crystal  case  method  remark  log10[uptake rate on Cu(111) / uptake rate on SiOCH] at 250 °C  log10[uptake rate on Cu(111) / uptake rate on SiOCH] at 350 °C
adsorbate-free Cu(111) against model SiOCH (methylated a-SiO2, 2.8 Si-bound CH3 and 1.4 OH per square nanometre)  initial uptake of bis(ethylcyclopentadienyl)ruthenium after the inhibitor 1-hexyne (100 Pa; a layer with a one-molecule gap in each cell wherever it stays), precursor at 10 Pa  transition-state theory on rev-vdW-DF2//r2SCAN+rVV10 (no better than guessing on published processes)  this method missed its lab check on sticking probabilities; first steps on ideal surfaces, not a film's selectivity; one patch of a glass that a learned potential made; the slab may have a lower form; this approach missed its lab check on selectivity; uptake on Cu(111) is rough; uptake on SiOCH may be too high  -5.4  -5.1